r2SCAN + spin-orbit coupling predicts that holes in NbSeCl₃ [P2/c] (remark: The undoped crystal's own electrons and holes change the coefficient by 10 μV/K or more up to 10¹⁹ per cm³ at 900 K, and the second set's often at heavier doping and lower temperature too. Those values hang on the gap, and on giving electrons and holes the same relaxation time. r2SCAN usually makes a gap too narrow. HSE06 gives these bands a gap of 1.81 eV) has a Seebeck coefficient at 600 K (doping 1e+18 per cm³) of 675 μV/K, a Seebeck coefficient at 600 K (doping 1e+19 per cm³) of 478 μV/K, a Seebeck coefficient at 600 K (doping 1e+20 per cm³) of 282 μV/K and a Seebeck coefficient at 600 K (doping 1e+21 per cm³) of 104 μV/K.